We ran WC on IrFe6Hf (No. 123) and found that its total magnetic moment per atom is 1.7 Bohr magnetons per atom.

We ran AM05 on FeRh4La2As3 (No. 115) and found that its total magnetic moment per atom is 0.3 Bohr magnetons per atom.